Simulation summary

- product complex of the gas-phase reaction Ru(EtCp)(dmpd) + SiH(NH2)3 → RuH(EtCp) + Si(NH2)3(CH(C(CH2)(CH3))2), singlet; second reactant: a molecular model of a hydride on nitride; surface modeled: silicon nitride; dmpd: 2,4-dimethylpentadienyl: ωB97X-D3(BJ) Si-C distance (bond that the reaction forms) 1.88 Å, Si-C Mayer bond order (bond that the reaction forms) 0.95